Simulation summary

[r2SCAN meta-GGA] orthorhombic SrRu4Si2 [Cmmm, No. 65]: magnetization M = 0.00 μB/atom
[r2SCAN meta-GGA] cubic K2LiMnH6 [Fm-3m, No. 225]: G-modulus = 21 GPa, Young's modulus = 51 GPa